Computed values

Formula; Space group; System; Theory; Result
FePdSi2Y (100) surface; #119; 7.9 Å slab; GGA-PBEsol; vacuum work function 4.27 eV
Y3Sb2Se; P-3m1; (11-20) surface, 4.2 Å film; HSE; vacuum work function 3.21 eV
Ra2HgAs2; P4/mbm; Bi substituting for As, 1 in 12; GGA-PBEsol; density of states within about 0.4 eV of the Fermi energy 0.396 states/eV per atom
As4S3Te3; #8; two-dimensional crystal, 1-layer-thick film; LDA; directional harmonic mean hole mass ⟨1/mh*⟩⁻¹ 0.307 m_0